Computed values

According to HSE06, an O-on-P substitution in ordered MgSn<sub>0.5</sub>Si<sub>0.5</sub>P<sub>2</sub> (I-4) has an ε(1+/0) − E<sub>v</sub> of 1.01 eV, an E<sub>c</sub> − ε(1+/0) of 1.33 eV, an ε(0/1-) − E<sub>v</sub> of 1.28 eV and an E<sub>c</sub> − ε(0/1-) of 1.06 eV. At the HSE06 level, a F-on-S substitution in δ-germanium(IV) sulfide (I4<sub>1</sub>/acd) (16d site (0, 0.25, 0.01)) shows an ε(1+/0) − E<sub>v</sub> of 1.79 eV, an E<sub>c</sub> − ε(1+/0) of 1.56 eV, an ε(0/1-) − E<sub>v</sub> of 2.00 eV and an E<sub>c</sub> − ε(0/1-) of 1.36 eV.